DFT results

Q: What does r2SCAN+D3(BJ) give for MgCdZnSe3 (Cm)?
A: The E_form is -1.00 eV atom⁻¹.

Task: estimate the r²SCAN result for MgYPdGa (F-43m) (remark: doubtful: two programs disagree under PBEsol).
Answer: EPC constant λ 1.172